Calculations on the reaction MoCl5 → MoCl4(NH)* + Cl* (in which its Mo-Cl bond parts, with what it took from the surface in brackets) on AlN(0001), with NH2 on three in four of the top Al atoms and NH3 on the rest (1.00 nm² cell) with rev-vdW-DF2//r2SCAN+rVV10 (remark: not checked against measurements; other bonds change too; the polar slab has an unscreened field) yield a reaction energy from the separated reactants to the adsorbed products, with the surface annealed of -2.51 eV.